InMe3 adsorbed on fluorinated rutile TiO2(110), with 5.2 terminal F and 5.2 bridging F per nm² (not dissociated, surface concentration 0.87E14 cm-2) was studied in r2SCAN+rVV10 (remark: partly dissociated, with a bond stretched by over 18%; the gap nearly closes, so it's sensitive to the cell and method; the surface is metastable, as it has a lower form; at best metastable, as a reacted form is lower in r2SCAN+rVV10), where its shortest In_ads–F_surf bond distance equals 2.22 Å, its largest change in indium-carbon bond length on adsorption equals 0.567 Å and its largest change in carbon-hydrogen bond length on adsorption equals -0.011 Å.